Computed values

## PdSn<sub>3</sub> in Pmmn, +1% biaxial strain in the (001) plane, other dimensions held
r2SCAN results
mean NN distance: 2.790 angstrom
shortest Pd–X distance (X in the first shell): 2.767 angstrom
maximum distance from Pd to its first-shell neighbors: 2.813 angstrom

## Mg<sub>3</sub>Zn<sub>3</sub>S<sub>5</sub>Se in P1, +2.4% uniaxial strain along [100], other dimensions held
HSE06 results
mean NN distance: 2.403 angstrom
shortest Mg–X distance (X in the first shell): 2.446 angstrom
maximum distance from Mg to its first-shell neighbors: 2.589 angstrom

## CdZn<sub>5</sub>SSe<sub>5</sub> in P3m1, -2.4% uniaxial strain along [11-20], other dimensions held
HSE06 results
mean NN distance: 2.436 angstrom
shortest Se–X distance (X in the first shell): 2.451 angstrom
maximum distance from Se to its first-shell neighbors: 2.638 angstrom

## scheelite-type rubidium perrhenate, +3% biaxial strain in the (100) plane, other dimensions held
r2SCAN results
mean NN distance: 1.940 angstrom
shortest Rb–X distance (X in the first shell): 2.980 angstrom
maximum distance from Rb to its first-shell neighbors: 3.074 angstrom

## ordered Si<sub>2.5</sub>Ge<sub>1.5</sub>C in R3m, +6.75% shear strain between [11-20] and [1-100]
r2SCAN results
mean NN distance: 2.083 angstrom
shortest C–X distance (X in the first shell): 1.899 angstrom
maximum distance from C to its first-shell neighbors: 2.244 angstrom

## Hf<sub>3</sub>SSe<sub>3</sub>Te<sub>2</sub> in Cm, on the lattice of Pt3SSe3Te2
rev-vdW-DF2 results
mean NN distance: 2.597 angstrom
mean Hf-site bond distance (CN = 6): 2.703 angstrom

## Mn<sub>2</sub>Ti<sub>3</sub>GaS<sub>8</sub> in R-3m, on the lattice of Mn2Cr3GaS8
PBEsol results
mean NN distance: 2.321 angstrom
mean Ti-site bond distance (CN = 6): 2.433 angstrom

## Pb2Zn3SeTe4 in Immm, on the lattice of Pb2Cd3SeTe4
r2SCAN results
mean NN distance: 2.873 angstrom
mean Zn-site bond distance (CN = 6): 3.068 angstrom

## TiWCo9Cu in R3m, +1.5% uniaxial strain along [1-100], other dimensions held
PBEsol results
mean NN distance: 2.467 angstrom
shortest W–X distance (X in the first shell): 2.456 angstrom
maximum distance from W to its first-shell neighbors: 2.558 angstrom

## ZrAg<sub>3</sub> in Pm-3m, on the lattice of VAg3
r2SCAN results
mean NN distance: 2.904 angstrom
mean Zr-site bond distance (CN = 12): 2.904 angstrom

## SrVF<sub>6</sub> in C2/m, on the lattice of SrMoF6
PBEsol results
mean NN distance: 1.934 angstrom
mean V-site bond distance (CN = 6): 1.858 angstrom

## SO<sub>3</sub> (sulfuric anhydride) in P2<sub>1</sub>/c, +2% uniaxial strain along [001], other dimensions held
r2SCAN+D3(BJ) results
mean NN distance: 1.458 angstrom
shortest S–X distance (X in the first shell): 1.401 angstrom
maximum distance from S to its first-shell neighbors: 1.402 angstrom

## Cs<sub>2</sub>PtBi<sub>2</sub> in Cmcm, on the lattice of Cs2PtSb2
r2SCAN results
mean NN distance: 3.110 angstrom
mean Bi-site bond distance (CN = 3): 2.823 angstrom

## Ag<sub>3</sub>Pd<sub>3</sub>Sn<sub>2</sub> in R3m, +4.5% shear strain between [0001] and [1-100]
r2SCAN results
mean NN distance: 2.768 angstrom
shortest Sn–X distance (X in the first shell): 2.745 angstrom
maximum distance from Sn to its first-shell neighbors: 3.374 angstrom

## Mg2CdZnTe4 in I-42m, +2% biaxial strain in the (001) plane, other dimensions held
HSE06 results
mean NN distance: 2.763 angstrom
shortest Te–X distance (X in the first shell): 2.714 angstrom
maximum distance from Te to its first-shell neighbors: 2.867 angstrom

## Y6Ru4ZnCd in P4/mmm, -2.25% uniaxial strain along [001], other dimensions held
r2SCAN results
mean NN distance: 2.950 angstrom
shortest Ru–X distance (X in the first shell): 2.891 angstrom
maximum distance from Ru to its first-shell neighbors: 2.976 angstrom

## EuIr2Sb2 in I4/mmm, on the lattice of EuNi2Sb2
PBEsol results
mean NN distance: 2.698 angstrom
mean Ir-site bond distance (CN = 4): 2.541 angstrom

## Au<sub>2</sub>AlBO<sub>4</sub> in I-4, on the lattice of Ag2AlBO4
r2SCAN results
mean NN distance: 1.749 angstrom
mean Au-site bond distance (CN = 4): 2.437 angstrom

## C<sub>14</sub>H<sub>12</sub>O<sub>8</sub>S<sub>4</sub> in P-1, +2% biaxial strain in the (001) plane, other dimensions held
HSE06+D3 results
mean NN distance: 1.248 angstrom
shortest C–X distance (X in the first shell): 1.087 angstrom
maximum distance from C to its first-shell neighbors: 1.487 angstrom

## CdHg<sub>3</sub>STe<sub>3</sub> in Amm2, +2% biaxial strain in the (001) plane, other dimensions held
r2SCAN results
mean NN distance: 2.747 angstrom
shortest S–X distance (X in the first shell): 2.663 angstrom
maximum distance from S to its first-shell neighbors: 2.684 angstrom

## CuO (copper(II) oxide) in Cmce, +1.5% shear strain between [010] and [100]
r2SCAN+rVV10 results
mean NN distance: 1.962 angstrom
shortest O–X distance (X in the first shell): 1.962 angstrom
maximum distance from O to its first-shell neighbors: 1.966 angstrom

## La2CdZnP2O2 in P-4m2, on the lattice of La2CdZnAs2O2
PBEsol results
mean NN distance: 2.493 angstrom
mean P-site bond distance (CN = 4): 2.602 angstrom

## InBr in Cmcm, -4.5% biaxial strain in the (010) plane, other dimensions held
PBEsol results
mean NN distance: 2.982 angstrom
shortest Br–X distance (X in the first shell): 2.982 angstrom
maximum distance from Br to its first-shell neighbors: 3.092 angstrom

## V<sub>2</sub>W<sub>2</sub>S<sub>7</sub>Te in P3m1, on the lattice of Nb2W2S7Te
r2SCAN+D3(BJ) results
mean NN distance: 2.424 angstrom
mean first-shell distance at the V site: 2.366 angstrom

## stibnite antimony(III) sulfide, +1.5% uniaxial strain along [001], other dimensions held
r2SCAN+D3(BJ) results
mean NN distance: 2.501 angstrom
shortest Sb–X distance (X in the first shell): 2.465 angstrom
maximum distance from Sb to its first-shell neighbors: 2.831 angstrom

## NdAlSi2 in P-3m1, +2.4% biaxial strain in the (0001) plane, other dimensions held
PBEsol results
mean NN distance: 2.626 angstrom
shortest Nd–X distance (X in the first shell): 3.040 angstrom

## C<sub>14</sub>H<sub>16</sub>Cl<sub>2</sub>N<sub>2</sub>O<sub>6</sub> in P-1, +2.4% biaxial strain in the (100) plane, other dimensions held
r2SCAN+D3(BJ) results
mean NN distance: 1.161 angstrom
shortest C–X distance (X in the first shell): 1.087 angstrom
maximum distance from C to its first-shell neighbors: 1.515 angstrom

## ZrAl<sub>6</sub> in C2/m, on the lattice of TiAl6
PBEsol results
mean NN distance: 2.761 angstrom
mean Zr-site bond distance (CN = 12): 2.863 angstrom

## CaCd<sub>2</sub>AsSb in P3m1, on the lattice of CaMg2AsSb
PBEsol results
mean NN distance: 2.828 angstrom
mean first-shell distance at the Cd site: 2.914 angstrom

## RuCo<sub>2</sub>Ni<sub>2</sub>Si<sub>10</sub> in R3m, +2.4% uniaxial strain along [0001], other dimensions held
r2SCAN results
mean NN distance: 2.323 angstrom
shortest Ru–X distance (X in the first shell): 2.412 angstrom
maximum distance from Ru to its first-shell neighbors: 2.588 angstrom

## Mg<sub>6</sub>Te<sub>5</sub>Se in C2/m, +3.6% shear strain between [001] and [010]
HSE06 results
mean NN distance: 2.843 angstrom
shortest Te–X distance (X in the first shell): 2.884 angstrom
maximum distance from Te to its first-shell neighbors: 3.082 angstrom

## Rb<sub>6</sub>O<sub>2</sub>ClBr in Cmmm, on the lattice of K6O2ClBr
r2SCAN results
mean NN distance: 2.752 angstrom
mean Rb-site bond distance (CN = 2): 2.628 angstrom